{"compound": "IrRhCo2", "space_group": "R-3m", "system": "applied [0001]–[1-100] shear of +0.75%", "method": "PBE", "net magnetic moment μ [Bohr magnetons per atom]": 0.90}
{"compound": "K2NiF4-type La2NiO4", "method": "PBE", "net magnetic moment μ [Bohr magnetons per atom]": 0.09}
{"compound": "SbVSe4", "system": "free-standing 2D crystal, uniaxial strain of +1.6% in the sheet plane, transverse to the shortest primitive vector", "method": "PBE", "net magnetic moment μ [Bohr magnetons per atom]": 0.12}
{"compound": "MnSe", "space_group": "Fm-3m", "method": "r2SCAN", "remark": "not the ground state", "net magnetic moment μ [Bohr magnetons per atom]": 2.50}